Computed values

[PBEsol ΔSCF on r2SCAN+rVV10 geometries] clean Mo(110) surface, surface Mo atom (bonded to 10 Mo, and to Se of the adsorbate; 0.1 Å above the adsorbate-free surface's top heavy atom; one of 2 alike) beside intact adsorbed H2Se, θ = 0.89 nm⁻² (remark: its lab check passed, but had no case like this; at best metastable, as a reacted form is lower): Mo 3d5/2 core-level binding energy (CLBE, Fermi-level reference, aligned to one measured peak) = 227.70 eV, Mo 3d5/2 BE shift from the substrate signal = -0.20 eV